| formula | case | theory | remark | result |
|---|---|---|---|---|
| amorphous mixed oxide of indium, gallium and zinc in the atomic proportions 3:2:1 | Ga atom (bonded to 4 O; 3.67 Å from the defect) at an O vacancy holding one H (charge -1; as H on metal; the missing O was bonded to 1 In, 1 Ga and 1 Zn; nearest metals In at 1.9 Å, Ga at 2.0 Å, Zn at 2.4 Å, In at 2.5 Å and Ga at 3.0 Å) | DFT-r2SCAN | such values missed their lab check; a learned potential made the glass; it may ionize in a larger cell; metals trap two of the electrons, and in HSE06 such forms are almost never as stable as charge +1; includes a lasting rearrangement of the glass | ⁷¹Ga NMR quadrupolar coupling parameter C_Q -15.7 MHz; asymmetry parameter of the nuclear quadrupole interaction 0.37 |
| amorphous gallium-zinc oxide (2:1 Ga:Zn) | Ga atom (bonded to 4 O and 1 H; to 4 O without the defect; 1.79 Å from the defect) at interstitial H (charge -1; as H on metal; nearest metals Zn at 1.6 Å, Ga at 1.8 Å, Ga at 2.9 Å, Zn at 3.1 Å and Zn at 3.2 Å) | DFT-r2SCAN | such values missed their lab check; a learned potential made the glass; usually not the lowest form at this charge; the sign means little, as η is near 1 | ⁷¹Ga NMR quadrupolar coupling parameter C_Q 11.0 MHz; asymmetry parameter of the nuclear quadrupole interaction 0.91 |
| a-Ga2O3 | Ga atom (bonded to 5 O; to 6 O without the defect; 3.64 Å from the defect) at interstitial H (charge -1; as a hydroxyl; nearest metals Ga at 2.5 Å, Ga at 2.6 Å, Ga at 2.9 Å, Ga at 3.2 Å and Ga at 3.2 Å) | LAK on r²SCAN geometries | such values missed their lab check; a learned potential made the glass; it may ionize in a larger cell; metals trap two of the electrons | ⁷¹Ga NMR quadrupolar coupling parameter C_Q 18.0 MHz |
| amorphous In-Ga oxide (In:Ga = 1:5) | Ga atom (with a share of the trapped electrons; neighbours O at 1.95, 1.97 and 2.00 Å; H at 1.77 Å; nearest metal Ga at 2.52 Å; 1.34 Å from the defect) at an O vacancy holding one H (charge -1; as H on metal; the missing O was bonded to 1 In and 2 Ga; nearest metals Ga at 1.3 Å, Ga at 2.0 Å, In at 2.2 Å, Ga at 3.5 Å and Ga at 3.6 Å) | LAK on r²SCAN geometries | such values missed their lab check; a learned potential made the glass; metals trap two of the electrons, and in HSE06 such forms are almost never as stable as charge +1 | ⁷¹Ga NMR quadrupolar coupling parameter C_Q 18.6 MHz; asymmetry parameter of the nuclear quadrupole interaction 0.81 |